| formula | space group | functional | remark | energy of formation [eV/atom] | measured |
|---|---|---|---|---|---|
| C$_{16}$H$_{48}$Ge$_{4}$Ga$_{2}$P$_{2}$ | P$\bar{1}$ | SOGGA | doubtful: it includes the strain energy of another functional's geometry | -0.15 | - |
| ordered In$_{0.75}$Al$_{0.25}$P | R$\bar{3}$m | r2SCAN | - | -0.14 | - |
| germanium monosulfide | Pmma | mBEEF | doubtful: it includes the strain energy of another functional's geometry | -0.29 | GeS (orthorhombic, Pnma): formation enthalpy = -69 kJ/mol, or -0.358 eV/atom |
| Sc$_{2}$SeO$_{5}$ | Aem2 | r2SCAN+rVV10 | doubtful: it includes the strain energy of another functional's geometry | -2.74 | - |